body-centered cubic Ni / GGA-PBEsol / density 9.329 g/cm³ / mean distance to the nearest neighbour 2.385 Å / lattice constant a 2.754 Å / shortest distance from Ni to another atom 2.385 Å; vs lab value: Ni (bcc, Im-3m): a = 2.82 Å (film, for GaAs(001), epitaxial on GaAs(001), grown at 170 K); Ni (cubic close-packed, Fm-3m): density 8.902 g/cm³ (298 K)
orthorhombic C$_3$GePb$_4$ in Pmm2 / rev-vdW-DF2 / density 8.809 g/cm³ / mean distance to the nearest neighbour 2.296 Å / lattice constant a 2.841 Å / lattice constant b 3.502 Å / lattice constant c 17.76 Å / mean distance from the Pb site to its first shell of neighbours 2.647 Å
rhombohedral As$_2$MgSn in R3m / PBE+D3(BJ) / density 4.444 g/cm³ / mean distance to the nearest neighbour 2.574 Å / lattice constant a 4.283 Å / lattice constant c 20.67 Å / mean distance from the Mg site to its 3 nearest neighbours 2.526 Å
InScNP in P3m1 / GGA-PBE / density 4.283 g/cm³ / mean distance to the nearest neighbour 2.282 Å / lattice constant a 3.836 Å / lattice constant c 6.230 Å / mean distance from the P site to its 4 nearest neighbours 2.506 Å
MoGePt in I4mm / GGA-PBEsol / density 13.27 g/cm³ / mean distance to the nearest neighbour 2.723 Å / lattice constant a 2.805 Å / lattice constant c 11.56 Å
orthorhombic NiRu$_2$Si$_6$ in Immm / DFT-LDA / density 5.736 g/cm³ / mean distance to the nearest neighbour 2.318 Å / lattice constant a 3.806 Å / lattice constant b 5.940 Å / lattice constant c 11.00 Å / mean distance from the Ru site to its 8 nearest neighbours 2.446 Å
rhombohedral Ge$_2$HfSn in R3m / r2SCAN meta-GGA / density 6.430 g/cm³ / mean distance to the nearest neighbour 2.643 Å / lattice constant a 4.305 Å / lattice constant c 21.36 Å / mean distance from the Hf site to its 4 nearest neighbours 2.636 Å
InS in Fm-3m / GGA-PBEsol / density 5.596 g/cm³ / mean distance to the nearest neighbour 2.793 Å / lattice constant a 5.586 Å / mean distance from the S site to its 6 nearest neighbours 2.793 Å; vs lab value: InS (Pnnm): density 5.18 g/cm³
tetragonal CaO$_6$Sn$_2$Sr in P4/mmm / GGA-PBE / density 5.600 g/cm³ / mean distance to the nearest neighbour 2.208 Å / lattice constant a 4.089 Å / lattice constant c 8.177 Å / mean distance from the Sn site to its 6 nearest neighbours 2.045 Å
Sc2BiAlO6 in P-6m2 / r2SCAN meta-GGA / density 5.440 g/cm³ / mean distance to the nearest neighbour 2.035 Å / lattice constant a 3.548 Å / lattice constant c 11.81 Å / mean distance from the Bi site to its 5 nearest neighbours 2.183 Å
K2RbSbCl6 in Fm-3m / r2SCAN meta-GGA / density 2.253 g/cm³ / mean distance to the nearest neighbour 2.954 Å / lattice constant a 11.37 Å / mean distance from the Sb site to its 6 nearest neighbours 2.635 Å
triclinic Pb$_2$SSe in P$\bar{1}$ / r2SCAN meta-GGA / density 7.786 g/cm³ / mean distance to the nearest neighbour 3.016 Å / lattice constant a 4.294 Å / lattice constant b 4.296 Å / lattice constant c 7.434 Å / mean distance from the Pb site to its 4 nearest neighbours 3.018 Å